Simulation summary

MoNiSi, (110) film, about 10 Å thick (on the ordered crystal's own axes), with Cr for the outermost Mo
functional: DFT (PBE)
total magnetic moment per atom: 0.62 μB/atom

(10-10)-oriented anti-CdI2-type dititanium oxide surface (P-3m1), 12.9 Å slab
functional: DFT (r2SCAN)
E_vac − E_F: 3.79 eV

GaSb (I-4m2), (100) surface, 16.3 Å film
functional: LDA (VWN)
remark: doubtful
DOS within ~0.2 eV of E_F: 0.435 states/eV per atom

Nb4ZnAg2Al6Si3 (Pmm2)
functional: PW91
DOS within ~0.4 eV of E_F: 0.344 states/eV per atom